* Ga4BNP4 (Cm), neutral P-on-Ga antisite (site 3 of 4), 30-atom cell: HISS computed widest gap near the Fermi level 1.273 eV, computed gap between filled and empty levels 1.273 eV
* La₃AlO₆ (Cmc2₁, #36), Br(O) (site 3 of 4), 1-in-24 replacement: RS-DDH computed widest gap near the Fermi level 3.549 eV, computed gap between filled and empty levels 2.582 eV, net spin moment of the cell 1 μB, largest spin moment on one atom 0.059 μB